bare RuAl(110), I atom (bonded to 2 Ru of the surface; one of 3 alike) of reacted SiI4 (split into ISi (on Ru) and 3 × I (on Ru)), coverage 1.00 per nm²
functional: r2SCAN ΔSCF on r2SCAN+rVV10 geometries
remark: not checked against measurements; other products may be lower
core-level I 3d5/2 binding-energy shift (relative to I bonded to Si in gaseous SiI4, after adding the adsorbate-free surface's work function): -2.17 eV
initial-state part of the I 3d5/2 shift (relative to I bonded to Si in gaseous SiI4, after adding the adsorbate-free surface's work function): 0.53 eV
final-state (screening) part of the I 3d5/2 shift (relative to I bonded to Si in gaseous SiI4, after adding the adsorbate-free surface's work function): -2.70 eV

Si3N4 (amorphous, 4.3 NH2 + 4.3 NH per nm²), I atom (in HfI3; bonded to Hf; one of 3 alike) of reacted HfI4 (split into HfI3 (on N) and I (on Si)), adsorption density 0.86 nm⁻²
functional: PBEsol ΔSCF on r2SCAN+rVV10 geometries
remark: not checked against measurements; one small patch, and a learned potential made the glass; the surface is metastable, as it has a lower form; other products may be lower
core-level I 3d5/2 binding-energy shift (relative to I bonded to Hf in gaseous HfI4): -3.79 eV

adsorbate-free Ru (0001) facet, I atom (bonded to H, and to Ru of the surface) of intact adsorbed HI, adsorption density 0.99 nm⁻²
functional: PBEsol ΔSCF on r2SCAN+rVV10 geometries
remark: not checked against measurements; at best metastable, as a reacted form is lower
core-level I 3d5/2 binding-energy shift (relative to I bonded to H in gaseous HI, after adding the adsorbate-free surface's work function): -1.75 eV

adsorbate-free Mo (110) facet, I atom (bonded to 3 Mo of the surface) of reacted EtI (split into C2H5 (on Mo) and I (on Mo)), adsorption density 0.89 nm⁻²
functional: r2SCAN ΔSCF on r2SCAN+rVV10 geometries
remark: not checked against measurements; other products may be lower
core-level I 3d5/2 binding-energy shift (relative to I bonded to C in gaseous EtI, after adding the adsorbate-free surface's work function): -1.54 eV
initial-state part of the I 3d5/2 shift (relative to I bonded to C in gaseous EtI, after adding the adsorbate-free surface's work function): 1.60 eV
final-state (screening) part of the I 3d5/2 shift (relative to I bonded to C in gaseous EtI, after adding the adsorbate-free surface's work function): -3.14 eV

p(2×2)-O/Ir(111) (0.25 ML, fcc hollow), I atom (bonded to Hf, and to 3 Ir of the surface) of intact adsorbed HfI4, adsorption density 0.98 nm⁻²
functional: PBEsol ΔSCF on r2SCAN+rVV10 geometries
remark: not checked against measurements; partly dissociated, with a bond stretched by over 18%; at best metastable, as a reacted form is lower; a bond of the surface opens
core-level I 3d5/2 binding-energy shift (relative to I bonded to Hf in gaseous HfI4, after adding the adsorbate-free surface's work function): -0.82 eV

bare a-InGaZnO4, I atom (bonded to 3 Zn of the surface) of reacted SiH2I2 (split into H2ISi (on O) and I (on Zn)), adsorption density 0.86 nm⁻²
functional: PBEsol ΔSCF on r2SCAN+rVV10 geometries
remark: not checked against measurements; one small patch, and a learned potential made the glass; other products may be lower
core-level I 3d5/2 binding-energy shift (relative to I bonded to Si in gaseous SiH2I2): -0.17 eV

bare monoclinic ZrO2(-111), I atom (in H2ISi; bonded to Si, and to Zr of the surface) of reacted SiH2I2 (split into H2ISi (on O and Zr) and I (on Zr)), coverage 0.75 per nm²
functional: HSE06 ΔSCF on r2SCAN+rVV10 geometries
remark: not checked against measurements; other products may be lower
core-level I 3d5/2 binding-energy shift (relative to I bonded to Si in gaseous SiH2I2): -1.10 eV

bare Si(100), with buckled dimers (p(2×2)), I atom (bonded to Si of the surface) of reacted TiI4 (split into I3Ti (on Si) and I (on Si)), coverage 0.85 per nm²
functional: HSE06 ΔSCF on r2SCAN+rVV10 geometries
remark: not checked against measurements; other products may be lower
core-level I 3d5/2 binding-energy shift (relative to I bonded to Ti in gaseous titanium tetraiodide): -1.82 eV

adsorbate-free Cu (111) facet, I atom (bonded to 3 Cu of the surface; one of 4 alike) of reacted GeI4 (split into GeI (on Cu) and 3 × I (on Cu)), adsorption density 1.14 nm⁻²
functional: r2SCAN ΔSCF on r2SCAN+rVV10 geometries
remark: not checked against measurements; other products may be lower
core-level I 3d5/2 binding-energy shift (relative to I bonded to Ge in gaseous GeI4, after adding the adsorbate-free surface's work function): -2.24 eV
initial-state part of the I 3d5/2 shift (relative to I bonded to Ge in gaseous GeI4, after adding the adsorbate-free surface's work function): 0.15 eV
final-state (screening) part of the I 3d5/2 shift (relative to I bonded to Ge in gaseous GeI4, after adding the adsorbate-free surface's work function): -2.39 eV

α-cristobalite SiO2 (101) with silanol number αOH = 4.9 nm⁻² (single silanols), I atom (in HHfI2S; bonded to Hf; one of 2 alike) of the adsorbed product of the step O-HfI3* + H2S → O-HfI2(SH)* + HI (earlier: HfI4 binds at O-H and loses I as HI), adsorption density 0.61 nm⁻²
functional: PBEsol ΔSCF on r2SCAN+rVV10 geometries
remark: not checked against measurements; the product may have lower forms
core-level I 3d5/2 binding-energy shift (relative to I bonded to Hf in gaseous HfI4): -1.06 eV